Calculated properties

| crystal | space group | functional | remark | energy per atom referenced to the P21 structure [meV per atom] |
|---|---|---|---|---|
| AsS<sub>2</sub> | P-3m1 | HSE06+D3(BJ) | doubtful: it includes the strain energy of another functional's geometry | 184.1 |